{"formula": "SrRuSn2", "sg": "P21/m", "xc": "r²SCAN", "average interband ε₂ between 800 and 2500 nm": 24}
{"formula": "intermetallic Sr3Ag2Bi3", "sg": "Cmcm", "xc": "r²SCAN+rVV10", "average interband ε₂ between 800 and 2500 nm": 9.6}
{"formula": "YFe6Sn6", "sg": "P6/mmm", "xc": "r²SCAN", "average interband ε₂ between 800 and 2500 nm": 36}
{"formula": "intermetallic YNbPt6", "sg": "P4/mmm", "xc": "r²SCAN", "average interband ε₂ between 800 and 2500 nm": 28}
{"formula": "intermetallic Ir2FeAl", "sg": "P4/mmm", "xc": "r²SCAN", "average interband ε₂ between 800 and 2500 nm": 28}
{"formula": "ScRhGe", "sg": "P4/nmm", "xc": "r²SCAN", "average interband ε₂ between 800 and 2500 nm": 28}
{"formula": "intermetallic Au7Sn", "sg": "C2/m", "xc": "r²SCAN", "average interband ε₂ between 800 and 2500 nm": 42}
{"formula": "YNi2B2C", "sg": "I4/mmm", "xc": "r²SCAN", "average interband ε₂ between 800 and 2500 nm": 19}